First-principles data

Compound & Symmetry & Case & Functional & Remark & Result \\
\hline
near-interfacial nitrogen vacancy in the Si$_3$N$_4$/GaN(1$\bar{1}$00) system & - & 0.5 Å into GaN from interface no. 2, site having 3 Ga and 1 Si atoms as bonding partners & HISS & one site in one model; the same calculation in HSE06 missed its lab check & defect transition level (+1/0) above E$_V$ of GaN 2.95 eV; defect transition level (0/-1) above E$_V$ of GaN 2.92 eV \\
amorphous In-Ga-Zn oxide (In:Ga:Zn = 1:1:2) & - & O atom (bonded to 2 In and 2 Zn; 3.11 Å from the defect) at interstitial H (charge -1; as a hydroxyl; nearest metals Zn at 2.4 Å, Zn at 2.4 Å, Zn at 2.5 Å, Zn at 2.8 Å and In at 2.9 Å) & DFT-r2SCAN & such values missed their lab check; a learned potential made the glass; it may ionize in a larger cell; metals trap two of the electrons, and in HSE06 such forms are almost never as stable as charge +1; includes a lasting rearrangement of the glass & ¹⁷O NMR quadrupolar coupling parameter C_Q 2.02 MHz; EFG asymmetry parameter η 0.19 \\
the aqueous reaction H2O + ZrF3(NH2) → NH3 + ZrF3(OH) & - & undissociated molecules at 1 mol/L in pure water, no explicit solvent & PBE0-D3(BJ)/SMD//B3LYP-D4 & checked against only a few measurements & Gibbs free energy of reaction at 25 °C -69.6 kJ/mol \\
amorphous indium gallium oxide with an atomic In:Ga ratio of 2:1 & - & O atom (neighbours In at 2.03 Å (which has 5 O), In at 2.07 Å (6 O), In at 2.10 Å (6 O)), defect-free, melt-quenched sample 4, broadened by 1 eV, energy scale aligned to the experimental peak of ZnO & r2SCAN with a full core hole & not checked against measurements; a learned potential made the glass & O K-edge absorption cross section at the 1st of 3 peaks 1.15 Mb; O K-edge XAS intensity at the top of peak 2 of 3 (as a cross section) 0.79 Mb; O K-edge XAS peak height (absolute cross section, 3rd of 3 peaks) 0.77 Mb \\
bare Ta(110) & - & surface Ta atom (bonded to H and 10 Ta, and to 2 C of the adsorbate; 0.1 Å above the adsorbate-free surface's top heavy atom; one of 2 alike) beside reacted GaEt3 (split into C2H5Ga (on Ta), C2H5 (on Ta), C2H4 (on Ta) and H (on Ta)), coverage 0.81 per nm² & r2SCAN+rVV10 & other products may be lower & bond distance R(Ta–H) 2.13 Å; shortest Ta–Ta bond 2.82 Å; largest bonded Ta–Ta distance 3.30 Å; min. Ta-C bond length (C in adsorbate) 2.34 Å; maximum Ta–C bond distance to the adsorbate 2.41 Å \\
hexagonal La2O3 & P-3m1 & Hf on La's site next to a vacancy of La, charge +1, spin 1/2, about C1 symmetry, nucleus: O with 1 O at 1.33 Å and 5 La at 2.75 to 2.95 Å, 1.33 Å from the atom with the most spin & r2SCAN on HSE06 geometries & a lower, rearranged state exists & integrated spin magnetization in the atom's Voronoi volume 0.374 electrons \\
reaction RhCp(CO)2* + O* → Rh(cyclo[CCHCHCHCH])(CO)2* + OH* on Rh(100) & - & - & r2SCAN+rVV10//rev-vdW-DF2 & this method puts whole depositions too far uphill; an adsorbate's ring lies on the surface, and has nearly left its metal & ΔE of reaction with adsorbates at infinite separation -0.63 eV \\
baddeleyite (zirconium(IV) oxide) & - & complex formed by a vacancy on the O sublattice and an Al substitutional on Zr, charge 0, spin 1/2, on the O site with 3 Zr at a mean 2.09 Å, about C1 symmetry, nucleus: O with 4 Zr at 2.16 to 2.28 Å, 2.23 Å from the atom with the most spin & DFT-HSE06 & - & spin-up minus spin-down p occupation in the atom's PAW sphere 0.005 electrons \\
InGaZnO$_4$ (R3m) doped with lanthanum to 7.7×10²⁰ atoms/cm³ (6.25% of the zinc sites) & - & non-SOC calculation, crystal with distinct Ga and Zn layers, ordered array of charge-neutral dopants, undoped lattice constants from r2SCAN & TASK on r2SCAN geometries & not checked against measurements & electron Fermi energy (E$_F$ − E$_c$) with the donors replaced by host atoms and their electrons compensated by jellium 0.925 eV \\
amorphous gallium zinc oxide with an atomic Ga:Zn ratio of 1:2 & - & Ga atom (bonded to 5 O; 3.33 Å from the defect) at an O vacancy holding one H (charge -1; as H on metal; the missing O was bonded to 4 Zn; nearest metals Zn at 1.7 Å, Zn at 2.0 Å, Zn at 2.3 Å, Zn at 2.7 Å and Zn at 3.3 Å) & DFT-r2SCAN & such values missed their lab check; a learned potential made the glass; it may ionize in a larger cell; metals trap two of the electrons, and in HSE06 such forms are almost never as stable as charge +1; includes a lasting rearrangement of the glass; the sign means little, as η is near 1 & NQCC C_Q for Ga-71 24.2 MHz; EFG asymmetry parameter η 0.94 \\
amorphous indium zinc oxide with an atomic In:Zn ratio of 5:1 & - & Zn atom (bonded to 4 O; 2.03 Å from the defect) at an O vacancy (charge +2; the missing O was bonded to 1 In and 2 Zn; nearest metals Zn at 2.0 Å, Zn at 2.1 Å, In at 2.3 Å, Zn at 3.2 Å and In at 3.6 Å) & LAK on r2SCAN geometries & such values missed their lab check; a learned potential made the glass & zinc-67 quadrupolar coupling C_Q -27.8 MHz \\
Mn-for-Ti substitutional defect at the coincidence heterointerface between C54 TiSi$_2$(001) and Si-terminated 3C-SiC(111) & - & substituting for Ti 3.4 Å from the interface plane, 1 solute per 0.59 nm², 3:7 surface-cell match, 10.7° rotation, SiC strained 1.6% and 1%, a < b < c setting & DFT-r2SCAN & not checked against measurements; an idealized interface, with no sites tried inside the SiC & solute binding energy relative to a substitutional site in bulk TiSi$_2$, negative if bound -0.52 eV \\